Computed values

According to PBEsol, EuCo2P2 (space group I4/mmm) has a formation energy of -1.0 eV per atom.
According to MS0, a Sb_As center in Pt5MgAs (space group P4/mmm) (1 out of 4) has a density of states N(E) averaged over approximately EF ± 0.4 eV of 0.408 states/eV per atom.